First-principles data

1. YBiCr$_{2}$O$_{8}$ (F222, no. 22): r²SCAN+U with the gap of HSE06, with independent particles Im(ñ) of the film at 365 nm 0.17, 365 nm refractive index (RI) of the film 2.32
2. SrCu3Mn4O12 (Im-3): r²SCAN+U with the gap of HSE06, with independent particles Im(ñ) of the film at 193 nm 1.70, 193 nm refractive index (RI) of the film 1.57
3. RaZnOSe (Cmcm, no. 63): hybrid DFT (HSE06) calculated minimum direct energy gap 2.64 eV, calculated energy gap including spin-orbit interaction 2.56 eV, density 7.23 g/cc, decomposition energy ΔE$_{d}$ (compound minus competing phases) 46 meV atom⁻¹
4. PtAg (P$\bar{6}$m2, no. 187): DFT (r2SCAN) net magnetic moment μ 0.0 Bohr magnetons per atom
5. SrZr$_{2}$O$_{5}$ (Pnma, no. 62): r²SCANh optical permittivity ε$_{opt}$ 3.70, wavenumber of the lowest optical phonon at the Γ point 63 1/cm, ω$_{max}$(Γ) with LO–TO splitting 802 1/cm
6. KSi$_{3}$As$_{3}$ (Pbam, no. 55), temperature: 300, grain: 50, mass of: K, mass: 4.0: Boltzmann equation in r²SCAN, with K's mass set to 4 directionally averaged κ$_{L}$ at 300 K from the r2SCAN phonon BTE with one element's mass altered 7.07 W m⁻¹ K⁻¹, largest eigenvalue of κ$_{lat}$ (r2SCAN, phonon BTE, T = 300 K, one element's mass altered) 16.83 W m⁻¹ K⁻¹, lattice thermal conductivity along the least conductive direction at 300 K (BTE, r2SCAN, one element's atomic mass modified) 0.98 W m⁻¹ K⁻¹, κ$_{lat}$ anisotropy ratio (max/min) at 300 K from the r2SCAN phonon BTE with mass substitution on a single element 17.14, isotopically pure average lattice thermal conductivity at 300 K (r2SCAN, BTE, one element's mass changed) 7.10 W m⁻¹ K⁻¹, mean relative phonon linewidth at 300 K (BTE, r2SCAN, one element's mass changed) 1.66 %
7. ordered AcTe$_{0.5}$Se$_{0.5}$ (R$\bar{3}$m, no. 166): r²SCAN+rVV10 density 8.04 g/cc, decomposition energy ΔE$_{d}$ (compound minus competing phases) -2 meV atom⁻¹, cohesive energy per atom 5.19 eV atom⁻¹, DOS at E$_{F}$ 0.39 per eV per atom
8. LiGe$_{3}$SbTe$_{5}$ (R3m, no. 160): hybrid DFT (HSE06) calculated minimum direct energy gap 1.17 eV, calculated energy gap including spin-orbit interaction 0.72 eV
9. CaTeO$_{3}$ (R$\bar{3}$, no. 148): DFT (r2SCAN) lattice contribution to the thermal conductivity at 300 K, maximized over direction (Boltzmann equation, r2SCAN functional) 2.01 W m⁻¹ K⁻¹
10. ZrGeO4 (I41/a): DFT (r2SCAN) lightest principal electron mass 0.91 mₑ, electron effective mass in the heaviest direction 3.67 mₑ, energy of the next band above the CBM at the same k-point, relative to the CBM 0.51 eV, minimum interband spacing to the next-higher band over near-edge electron states 0.35 eV, energy separation between the CBM and the opposite-spin conduction band edge 0.00 eV, smallest principal effective mass of holes 2.29 mₑ
11. Sc2GeTe4 (C2/m): r²SCAN, harmonic min. optical phonon freq. at Γ (DFT-r2SCAN, neg. if imag.) 50 1/cm, highest Γ-point phonon frequency without LO-TO splitting (r2SCAN) 243 1/cm, ω$_{min}$ at cell-doubling q-points (r2SCAN, negative if imaginary) 23 1/cm, r²SCAN minimum phonon frequency (negative if imaginary, otherwise set to 0) 0 1/cm, r²SCAN maximum phonon frequency ω$_{max}$ 255 1/cm, mode-averaged phonon frequency ω$_{avg}$ from the r2SCAN meta-GGA 116 1/cm
12. BaGe$_{2}$O$_{5}$ (Cmce, no. 64): r²SCAN+rVV10 formation energy -2.3 eV atom⁻¹
13. BaGeS$_{3}$ (P2$_{1}$/c, no. 14): DFT (r2SCAN) (remark: without LO-TO splitting) highest phonon wavenumber at q = 0 (without LO–TO splitting) 448 1/cm
14. Li$_{4}$Bi$_{2}$O$_{5}$ (P$\bar{1}$, no. 2): DFT (r2SCAN) net magnetic moment μ 0.0 Bohr magnetons per atom
15. Ag2HgSnTe2S2 (C2), (20-1) surface: DFT (r2SCAN) (remark: perhaps lowered by a distortion) surface energy σ 0.3 J/m2
16. Ac3PbC (Pm-3m): r²SCAN+rVV10 net magnetic moment μ 0.0 Bohr magnetons per atom